Computed values

AlN(0001), with three F for every four top Al atoms, surface Al atom (bonded to 3 N, and to N of the adsorbate; 1.6 Å below the adsorbate-free surface's top heavy atom; one of 2 alike) beside intact adsorbed Hf(NMe2)4, coverage 1.00 per nm²; r²SCAN+rVV10 (remark: the slab has an unscreened polarization field; partly dissociated, with a bond stretched by over 18%; a bond of the surface opens); minimum Al–N bond length: 1.92 Å; maximum Al–N bond length: 1.93 Å; distance from surface Al to the bonded N atom of the adsorbate: 2.00 Å